Calculated properties

crystal  functional  charge state with the lowest formation energy at midgap EF [e]  q_max (stable charge states) [e]  lowest accessible stable charge state q [e]
substitutional Cr on the Mo site with an adjacent H adatom in freestanding single-layer 2H-MoTe2  dielectric-dependent range-separated hybrid r²SCAN  0.00  1  -1